First-principles data

PBE0-D3(BJ) gives the gas-phase reaction Zn(C2H5)(hfac) → ZnH(hfac) + C2H4 (hfac: hexafluoroacetylacetonate) (remark: the same calculation in ωB97M-V missed its lab check) a reaction enthalpy at 298 K of 115.0 kJ/mol and a reaction entropy at 298 K and 1 bar of 144 J/(mol K).